Calculated properties

1. Nb_W in free-standing monolayer 2H-WSe2: r2SCAN+rVV10 thermodynamically stable charge state with the Fermi level at mid-gap -1 e
2. otherwise H-terminated 4H-SiC(0001) with bilayer steps, reaction SiF4(g) → SiF3* + F* (dissociative adsorption) at two neighbouring atoms of a step's edge (bare C and bare C), 2.62 nm² cell: r2SCAN+rVV10 (remark: this method missed its lab check on barriers; a barrierless path may exist; a spin crossing wasn't calculated) energy barrier measured from the adsorbed state 1.38 eV, saddle-point energy relative to the separated reactants 1.15 eV, activation energy of the reverse reaction 1.93 eV, max(E_j − E_i) over all states i and later states j of the reaction path 1.38 eV
3. amorphous Al2O3 with 7.2 OH per nm², bis(ethylcyclopentadienyl)ruthenium adsorbed on a full inhibitor layer of ethanol (bound by EtOH + OH* → C2H5O* + H2O; 5.4 per nm²), 1.11 nm² cell, gas at 10 Pa: transition-state theory on ωB97M-V//r2SCAN+rVV10 (remark: not checked against measurements; one patch of a glass that a learned potential made; the slab has a lower form; with estimated vibrations) log₁₀ of the equilibrium fractional surface coverage of the undissociated molecule at 250 °C, reactions excluded -6.5
4. α-quartz SiO2, lead-for-silicon substitution: HSE06 (remark: spin-orbit coupling matters here, and is left out; the host's gap may be too narrow) (+1/0) level relative to the valence band maximum 0.17 eV, (+1/0) level's depth below the conduction band minimum 7.65 eV
5. amorphous oxide with a metal composition of In:Ga:Zn = 2:2:1, In atom (bonded to 5 O; 2.87 Å from the defect) at interstitial H (charge +1; as a hydroxyl; nearest metals Zn at 2.5 Å, Zn at 2.6 Å, Ga at 2.7 Å, In at 2.7 Å and In at 2.9 Å): r²SCAN (remark: not checked against measurements; a learned potential made the glass; without the cell's charged background, about 0.2 eV higher per unit of positive charge; with the core hole its sign may differ) initial-state In 1s core-level binding energy shift relative to the In average in the defect-free film 0.36 eV, In 1s binding energy shift in the initial-state approximation, relative to the same atom without the defect 0.09 eV
6. clean Cu(111), reaction Ru(EtCp)2 → C14H17Ru* + H* (by C-H scission; Ru(EtCp)2 = bis(ethylcyclopentadienyl)ruthenium) at a full inhibitor layer of methanethiol (bound by MeSH → CH3S* + ½ H2; 6.1 per nm²), less one molecule per cell,, 1.48 nm² cell: rev-vdW-DF2//r2SCAN+rVV10 (remark: not checked against measurements; the inhibitors move aside, over an unknown barrier) reaction energy with the products still adsorbed, referenced to the separated reactants 0.59 eV
7. NO* on Ru(10-15), 1.35 nm² cell: r2SCAN+rVV10//rev-vdW-DF2 adsorption energy per adsorbate averaged over the adlayer, 0.7 per square nanometre, negative if bound -3.38 eV, adsorption energy per adsorbate averaged over the adlayer, 3.0 per square nanometre, negative if bound -3.16 eV, adsorption energy per adsorbate averaged over the adlayer, 4.4 per square nanometre, negative if bound -3.08 eV, adsorption energy per adsorbate averaged over the adlayer, 5.9 per square nanometre, negative if bound -3.01 eV, adsorption energy per adsorbate averaged over the adlayer, 7.4 per square nanometre, negative if bound -2.90 eV, adsorption energy per adsorbate averaged over the adlayer, 8.9 per square nanometre, negative if bound -2.84 eV
8. amorphous InZnO_x (In/Zn = 1/5), Zn atom (neighbours O at 1.95, 1.97 and 2.15 Å; H at 1.61 Å; nearest metal Zn at 2.68 Å; 1.61 Å from the defect) at interstitial H (charge -1; as H on metal; nearest metals Zn at 1.6 Å, Zn at 1.7 Å, Zn at 2.7 Å, Zn at 2.8 Å and In at 2.8 Å): LAK ΔSCF on r2SCAN geometries (remark: not checked against measurements; a learned potential made the glass; usually not the lowest form at this charge; without the cell's charged background, about 0.2 eV higher per unit of positive charge) Zn 2p core-level binding energy shift relative to the Zn average in the defect-free film 0.11 eV
9. amorphous oxide with a metal composition of In:Ga:Zn = 3:1:2, In atom (bonded to 5 O; 3.45 Å from the defect) at interstitial H (charge -1; as H on metal; nearest metals In at 1.7 Å, Ga at 2.9 Å, In at 3.0 Å, In at 3.4 Å and In at 3.4 Å): HSE06 on r2SCAN geometries (remark: such values missed their lab check, which had only other elements; a learned potential made the glass; usually not the lowest form at this charge) ¹¹⁵In NMR quadrupolar coupling parameter C_Q -147 MHz
10. clean Ag(111), ordered monolayer of the thiol C6H6S (R-SH → RS* + ½ H2, R = phenyl), 3.97 molecules per nm², 2 per cell: optB88-vdW on rev-vdW-DF2 geometries (remark: this kind of calculation missed its lab check; without the metal adatoms that real thiolates bind; such changes were mostly too negative; noisy by about 0.05 eV) work function shift ΔΦ on coating -0.50 eV
11. fluorite-type CoSi2 (Fm-3m, #225), phosphorus-for-cobalt substitution: PBEsol (remark: not checked against measurements) principal value of the isotropic elastic dipole tensor, P (positive = expansive) 8.1 eV
12. reaction 6 Al(C2H5)3(g) + 1/2 [ScCl3]2(g) → Al3Sc(s) + 3 Al(C2H5)2Cl(g) + 12 C2H4(g) + 6 H2(g): ωB97M-V with measured sublimation enthalpies and rev-vdW-DF2's formation energy of the solid (remark: this method missed its lab check) enthalpy change of the reaction at 298 K 9.62 eV